| crystal | system | functional | remark | result |
|---|---|---|---|---|
| clean NiAl(110) slab | surface Al atom (bonded to 6 Ni and 3 Al, and to Cl of the adsorbate; 0.1 Å above the adsorbate-free surface's top heavy atom; one of 4 alike) beside intact adsorbed HfCl4, coverage 1.08 × 10¹⁴ cm⁻² | PBEsol ΔSCF on r²SCAN+rVV10 geometries | its lab check passed, but had no case like this | Al 2p3/2 CLS relative to the substrate component 0.34 eV |
| SiBr3N(CH3)2* → SiBr2N(CH3)2* + Br* on Si-terminated TiSi(210) (b < c < a) | - | optB88-vdW//rev-vdW-DF2 | the same calculation in rev-vdW-DF2 missed its lab check; the saddle is mainly another motion than the bond's breaking | activation energy from the adsorbed reactant 0.30 eV; ETS relative to the gas-phase reactant -0.85 eV |
| H-passivated Si(100)-2×1 with each dimer atom bonded to one H | reaction MoO2Br2 → MoO2Br* + Br* (opening one of the surface's Si-Si bonds), 1.18 nm² surface unit cell | r²SCAN+rVV10 | this method missed its lab check on barriers; a lower path may exist | Ea from the adsorbed state 1.79 eV; ETS relative to the separated reactants 1.33 eV |
| wurtzite BeO | Ni_i defect, growth conditions chosen to minimise the dopant's formation energy, Ni chemical potential 0 eV referenced to the element | r²SCAN with HSE06 band edges | a lower state may be missing; an unsure finite-size correction; not checked against measurements | defect formation energy ΔHD,q (q = +3, EF = EV) -0.83 eV; defect formation energy ΔHD,q (q = +2, EF = EV) -0.23 eV |